DFT results

crystal & symmetry & system & expt. & functional & result \\
\hline
yttrium zirconium arsenide (Y₂ZrAs₃) & I4/mmm, No. 139 & - & - & hybrid DFT (HSE06) & lowest zone-center optical phonon frequency (negative if imaginary) 84.25 cm-1 \\
BiSb₃STe₅ & Pm, No. 6 & +2.4% uniaxial strain along [001], other dimensions held & - & SevenNet-0+D3(BJ) (machine-learned potential) & lowest zone-center optical phonon frequency (negative if imaginary) 27.00 cm-1 \\
Al₆P₂AsSb₃ & P3m1, No. 156 & -3% biaxial strain in the (11-20) plane & - & DFT (r2SCAN) & lowest zone-center optical phonon frequency (negative if imaginary) 34.53 cm-1 \\
platinum oxide (Pt₃O₈) & R3̄, No. 148 & - & - & DFT (r2SCAN) & lowest zone-center optical phonon frequency (negative if imaginary) 159.1 cm-1 \\
PtNiCu2 & I4/mmm & - & - & EAM (force field) & lowest zone-center optical phonon frequency (negative if imaginary) 148.1 cm-1 \\
chalcopyrite silver aluminum sulfide & - & +2.4% biaxial strain in the (110) plane, other dimensions held & - & DFT (r2SCAN) & lowest zone-center optical phonon frequency (negative if imaginary) 39.12 cm-1 \\
hcp iridium & - & - & - & GFN1-xTB (tight binding) & lowest zone-center optical phonon frequency (negative if imaginary) 60.28 cm-1 \\
Be4Te3Se & Amm2 & +3% biaxial strain in the (010) plane & - & DFT-PBEsol & lowest zone-center optical phonon frequency (negative if imaginary) 28.30 cm-1 \\
HfZrNi4B4 & Cmmm & - & - & DFT (r2SCAN) & lowest zone-center optical phonon frequency (negative if imaginary) 146.2 cm-1 \\
Sr₂STe & P4/mmm, No. 123 & - & - & hybrid DFT (HSE06) & lowest zone-center optical phonon frequency (negative if imaginary) 52.46 cm-1 \\
Al₂BiSbO₈ & Cmmm, No. 65 & - & - & MACE-MPA-0 (machine-learned potential) & lowest zone-center optical phonon frequency (negative if imaginary) 101.6 cm-1 \\
potassium calcium tantalum oxide (KCa₂TaO₅) & Immm, No. 71 & - & - & MACE-MPA-0 (machine-learned potential) & lowest zone-center optical phonon frequency (negative if imaginary) 83.19 cm-1 \\
Ra2ZnSeO6 & Fm-3m & on the lattice of Ra2ZnTeO6 & - & DFT (LDA) & lowest zone-center optical phonon frequency (negative if imaginary) -54.04 cm-1 \\
VWSe₃Te & P3m1, No. 156 & - & - & rVV10 & lowest zone-center optical phonon frequency (negative if imaginary) 20.51 cm-1 \\
GeSi₅C₂ & Pmm2, No. 25 & +2.4% uniaxial strain along [100] & - & hybrid DFT (HSE06) & lowest zone-center optical phonon frequency (negative if imaginary) 107.2 cm-1 \\
mercury gallium bismuth telluride (HgGa₄Bi₄Te) & R3m, No. 160 & - & - & PET-OMat-S (machine-learned potential) & lowest zone-center optical phonon frequency (negative if imaginary) 18.23 cm-1 \\
intermetallic ScAgCuSn & F4̄3m, No. 216 & - & - & DFT (r2SCAN) & lowest zone-center optical phonon frequency (negative if imaginary) 102.7 cm-1 \\
intermetallic Pt₂Pd₂In & Immm, No. 71 & - & - & DFT (r2SCAN) & lowest zone-center optical phonon frequency (negative if imaginary) 62.89 cm-1 \\
tin platinum telluride (SnPt₃Te₈) & C2/m, No. 12 & - & - & rVV10 & lowest zone-center optical phonon frequency (negative if imaginary) 30.78 cm-1 \\
SnGeSiO6 & P312 & - & - & DFT (r2SCAN) & lowest zone-center optical phonon frequency (negative if imaginary) 217.2 cm-1 \\
gallium nitride & - & - & thermal conductivity 2.3 W/(cm K) (bulk), thermal conductivity 2 W/(cm K) (single crystal, 1e+18 carriers per cm³, in the basal plane, 298 K, n-type, laser flash), thermal conductivity 200 W/(m K) (along c) & DFT (r2SCAN) & lowest zone-center optical phonon frequency (negative if imaginary) 136.7 cm-1; direction-averaged lattice contribution to the thermal conductivity at 300 K 246.8 W/(m K); κ_ph(300 K) perpendicular to the c axis 247.2 W/(m K); c-axis lattice thermal conductivity at 300 K 246.1 W/(m K); κ_l,avg (300 K, no isotope scattering) 344.3 W/(m K) \\
NiAu3Al8 & Pm-3m & - & - & PET-OMat-S (machine-learned potential) & lowest zone-center optical phonon frequency (negative if imaginary) 84.39 cm-1 \\
LaAgO3 & R-3c & on the lattice of LaCuO3 & - & DFT (r2SCAN) & lowest zone-center optical phonon frequency (negative if imaginary) -95.40 cm-1 \\
yttrium zinc tin nitride (Y₂ZnSnN₄) & Pm, No. 6 & - & - & MACE-MPA-0+D3(BJ) (machine-learned potential) & lowest zone-center optical phonon frequency (negative if imaginary) 62.08 cm-1 \\